cubic Pd2ZnIn(110) surface (Fm-3m, No. 225), thickness t = 4.4 Å; DFT (LDA); near-Fermi-level density of states (DOS, window half-width ≈ 0.2 eV): 0.449 states/eV per atom
monoclinic AgBi2S3F(010) surface (P21/m, No. 11), thickness t = 9.8 Å; DFT (r2SCAN); IP: 4.96 eV
V3W3N4 (P4mm); rev-vdW-DF2; theoretical band-gap energy: 0.00 eV
tetragonal MoCu5(110) surface (P4/mmm, No. 123), thickness t = 7.2 Å; DFT (r2SCAN); workfunction: 4.41 eV
monoclinic Pb2Sn2SeTe3(010) surface (C2/m, No. 12), thickness t = 8.9 Å; HISS; IP: 4.88 eV
hexagonal BaPdO3(10-10) surface (P63mc, No. 186), thickness t = 4.9 Å; MACE-MPA-0 (machine-learned potential); surface energy: 0.49 J/m²
Mg3PtAl3Ge2 (P-62m), Pb substituting for Ge, 1 in 6; MS-PBEl; near-Fermi-level density of states (DOS, window half-width ≈ 0.4 eV): 0.211 states/eV per atom
hexagonal Ti4AlSiC2 (P-6m2, No. 187), neutral vacancy on the Ti sublattice (site 1 of 2), 32-atom simulation cell; WC; near-Fermi-level density of states (DOS, window half-width ≈ 0.4 eV): 0.437 states/eV per atom
monoclinic Sr2CaPt7Al2 (C2/m, No. 12); r2SCAN+SOC; near-Fermi-level density of states (DOS, window half-width ≈ 0.4 eV): 0.393 states/eV per atom
tetragonal Nb5IrRh4(101) surface (P4/mmm, No. 123), thickness t = 8.4 Å; DFT-PBEsol (remark: doubtful); near-Fermi-level density of states (DOS, window half-width ≈ 0.2 eV): 0.977 states/eV per atom
orthorhombic CdHg2SeTe2 (Imm2, No. 44); DFT-PBEsol (remark: without LO-TO splitting); top zone-centre optical mode: 167 1/cm
orthorhombic LiMnO2 (Fddd, No. 70), neutral vacancy on the O sublattice, 32-atom simulation cell; DFT-PBEsol; net spin magnetic moment per cell: 0.000 μB; largest local spin magnetic moment μ_spin: 3.500 μB
tetragonal Mg5Rh4In(110) surface (P4/mmm, No. 123), thickness t = 8.8 Å; DFT (r2SCAN); workfunction: 4.25 eV
α-cristobalite SiO2, Au-on-Si substitution, x_Au = 25%; AM05; net spin magnetic moment per cell: 1 μB; largest local spin magnetic moment μ_spin: 0.213 μB
monoclinic RbO2F2(010) surface (C2/m, No. 12), thickness t = 6.6 Å; v2-sregTM; near-Fermi-level density of states (DOS, window half-width ≈ 0.2 eV): 0.377 states/eV per atom
HfTa3Mn8 (P3m1); AM05; near-Fermi-level density of states (DOS, window half-width ≈ 0.4 eV): 1.272 states/eV per atom